Simulation summary

[DFT (PBEsol)] tetragonal PdRhSrP2 in I-4m2: bulk modulus = 123 GPa
[PET-OMat-S (machine-learned potential)] monoclinic BiPt16Sb in C2/m: bulk modulus = 206 GPa
[DFT (PBEsol)] monoclinic Pd3ZnIr4La4 in P2/m: bulk modulus = 149 GPa
[MEAM (force field)] tetragonal Cu4Pt in I4/m: bulk modulus = 156 GPa
[DFT-LDA] trigonal Sb4Te3SeBr4 in P3m1: bulk modulus = 30 GPa
[DFT (r2SCAN)] Rb8Na4BiAs3 in Imm2: bulk modulus = 14 GPa
[SG4] orthorhombic Nb2CdO6 in Amm2: bulk modulus = 54 GPa
[PET-OMat-S (machine-learned potential)] monoclinic Al4Cu5Co in C2/m: bulk modulus = 120 GPa
[DFT (r2SCAN)] BeCdGe2As4 in I-4: bulk modulus = 69 GPa
[MACE-MPA-0 (machine-learned potential)] cubic ordered In0.25Ga0.75Se in Pm-3m: bulk modulus = 54 GPa
[PET-OMat-S (machine-learned potential)] Ag7Sn3 in C2/m: bulk modulus = 71 GPa
[DFT (PBEsol)] Au4GeBi2 in P21/m: bulk modulus = 84 GPa
[MACE-MPA-0 (machine-learned potential)] cubic InNi4Pd in F-43m: bulk modulus = 158 GPa
[EAM (force field)] orthorhombic Al4Ag3Cu2 in Fmm2: bulk modulus = 120 GPa
[SevenNet-0 (machine-learned potential)] monoclinic Al10NiCuTi2 in Pm: bulk modulus = 72 GPa
[DFT (r2SCAN)] tetragonal Fe4TaHf5 in P4/mmm: bulk modulus = 172 GPa